Simulation summary

Formula; Space group; Theory; Remark; Result; experiment
CdMgPN₃; P2₁; HSEsol; -; V/N 11.5 A^3/atom; -
BaSmMn₂O₅ (barium samarium manganese oxide); P4/mmm; r2SCAN; 4f moments left out; net spin moment 0.00 μ_B/atom; -
K3PO4; Pmn21; PBE; -; formation enthalpy -2.14 eV atom⁻¹; K3PO4 (Pnma): formation enthalpy -1950.2 kJ/mol (298.15 K)
SrCu₃Mn₄O₁₂ (strontium copper manganese oxide); Im-3; PBE; -; formation enthalpy -1.47 eV atom⁻¹; -